Simulation summary

## monoclinic SrAsS3 (P21/c)
r²SCAN+rVV10 results
ratio of bulk to shear moduli (K/G): 1.98
speed of longitudinal sound waves: 4.01 km/s
shear wave velocity: 2.21 km/s
Debye sound velocity vD: 2.46 km/s
Debye temperature TD: 251 K
minimum lattice thermal conductivity: 0.55 W/m-K

## Hf3Nb2In3 (Immm)
DFT (r2SCAN) results
450 nm reflectance: 52 %
550 nm reflectance: 58 %
633 nm reflectance: 57 %
650 nm reflectance: 57 %

## tetragonal Ag3CuS2 (I41/amd)
DFT (r2SCAN) results
n(Ag 4d) per atom summed over filled states: 9.8
occupied Ag 4d band centre relative to the VBM: -4.04 eV
n(Cu 3d) per atom summed over filled states: 9.7
occupied Cu 3d band centre relative to the VBM: -2.49 eV
n(S 3p) per atom summed over filled states: 4.9
occupied S 3p band centre relative to the VBM: -3.69 eV

## Cm2H4Se (R-3m)
DFT (r2SCAN) results
m*_DOS (electrons): 6.2 m₀
300 K effective density of conduction-band states NC: 3.9e+20 cm^-3
gap to the next-higher conduction band in the same spin channel: 0.26 eV
valence-band hole effective mass: 0.44 m₀
density-of-states mass md* for holes: 0.86 m₀
Nv at 300 K: 2e+19 cm^-3